Computed values

| formula | case | method | remark | core-level C 1s binding-energy shift (relative to C bonded to H, N and C in gaseous pyridine, after adding the adsorbate-free surface's work function) [eV] |
|---|---|---|---|---|
| structurally distorted (100)-oriented cubic TaN with a bare surface | C atom (bonded to H, C and N, and to Ta of the surface; one of 2 alike) of intact adsorbed pyridine, coverage 0.65 per nm² | RPBE ΔSCF on r2SCAN+rVV10 geometries | not checked against measurements; the thin slab distorts; the surface is metastable, as it has a lower form; the slab is probably too thin, so it may be 0.4 eV off | -2.78 |